First-principles data

Compound & Case & Theory & Remark & Result \\
\hline
hydroxylated anatase TiO2(001), with 4.7 terminal OH per nm² & F atom (bonded to Mo; F-Mo 1.83 Å; one of 2 alike) of intact adsorbed MoF6, coverage 0.78 per nm² & r2SCAN ΔSCF on r2SCAN+rVV10 geometries & not checked against measurements; the real surface's full reconstruction is left out; at best metastable, as a reacted form is lower & F 1s XPS chemical shift referenced to the F atom bonded to Mo in the free MoF$_6$ molecule -2.11 eV; initial-state term of ΔE$_B$(F 1s) relative to F attached to Mo in MoF$_6$ gas -0.58 eV; final-state effect on the F 1s core-electron binding energy shift from F bonded to Mo in gaseous MoF$_6$ -1.53 eV \\
HfO$_2$(001) (monoclinic, fluorinated, bridging F: 7.6 nm⁻²) & F atom (in C5HF6O2; bonded to C; F-C 1.33 Å; one of 3 alike) of reacted hexafluoroacetylacetone (enol) (split into C5HF6O2 (on Hf) and H (on O)), coverage 0.95 per nm² & r2SCAN ΔSCF on r2SCAN+rVV10 geometries & not checked against measurements; one of several forms of this termination; the surface is metastable, as it has a lower form; other products may be lower & core-level F 1s binding-energy shift (relative to F bonded to C in gaseous Hhfac, F-C 1.35 Å) -0.61 eV; initial-state part of the F 1s shift (relative to F bonded to C in gaseous Hhfac, F-C 1.35 Å) 0.18 eV; final-state (screening) part of the F 1s shift (relative to F bonded to C in gaseous Hhfac, F-C 1.35 Å) -0.79 eV \\
bare MgO(100) & F atom (bonded to C; F-C 1.37 Å) of intact adsorbed hexafluorobutadiene, coverage 0.71 per nm² & HSE06 ΔSCF on r2SCAN+rVV10 geometries & not checked against measurements; at best metastable, as a reacted form is lower & F 1s core-level shift relative to F bonded to C in gas-phase C$_4$F$_6$ (heavy-atom neighbor at 1.35 Å) -2.84 eV \\
adsorbate-free β-Ga$_2$O$_3$(010) & F atom (in F5W; bonded to W; F-W 1.87 Å; one of 2 alike) of reacted WF6 (split into F5W (on Ga and O) and F (on Ga)), coverage 0.73 per nm² & HSE06 ΔSCF on r2SCAN+rVV10 geometries & not checked against measurements; the surface is metastable, as it has a lower form; other products may be lower & F 1s XPS chemical shift referenced to the F atom bonded to W in the free WF$_6$ molecule -2.32 eV \\
hydroxylated α-cristobalite SiO$_2$(101) (single silanols, 4.9 OH/nm²) & F atom (in F4HO2W; bonded to W; accepting 2 H bonds from O; one of 4 alike) of the adsorbed product of the step O-WF5* + H2O2 → O-WF4(OOH)* + HF (earlier: WF6 binds at O-H and loses F as HF), coverage 0.61 per nm² & HSE06 ΔSCF on r2SCAN+rVV10 geometries & not checked against measurements; the product may have lower forms & F 1s XPS chemical shift referenced to the F atom bonded to W in the free WF$_6$ molecule -2.04 eV \\
4H-carborundum & $\mathrm{F_{i}}$-$\mathrm{V_{Si}}$ complex, 4H polytype, charge -3, on the Si site with 4 C at 1.88 to 1.89 Å, atom: F with 1 C at 1.42 Å, part of the defect & r2SCAN ΔSCF & such values missed their lab check, which had only other elements & ΔE$_B$(F 1s) relative to F_C (q = +1) -4.13 eV; initial-state contribution to the F 1s core-level shift relative to substitutional F on the C site in charge state +1 -4.00 eV; final-state relaxation contribution to the F 1s BE shift (reference: F on the C sublattice at charge +1) -0.13 eV \\
p(2×2) asymmetric-dimer reconstruction of clean Ge(100) & F atom (bonded to Ge of the surface; one of 2 alike) of the adsorbed product of the step WF5* → WF4* + F* (earlier: WF6 dissociates at its bond to F), coverage 0.78 per nm² & PBEsol ΔSCF on r2SCAN+rVV10 geometries & not checked against measurements; the product may have lower forms; less sure, as electrons probably drifted into a level that the hole pulls down & F 1s XPS chemical shift referenced to the F atom bonded to W in the free WF$_6$ molecule -4.79 eV \\
Cl-terminated Si(111) (one Cl per top-layer Si atom) & F atom (bonded to Si of the surface; F-surface Si 1.60 Å) of reacted F2 (split into 2 × F (on Si)), coverage 0.87 per nm² & PBEsol ΔSCF on r2SCAN+rVV10 geometries & not checked against measurements; other products may be lower & F 1s BE shift (reference: F attached to F in F$_2$ vapor) -6.40 eV \\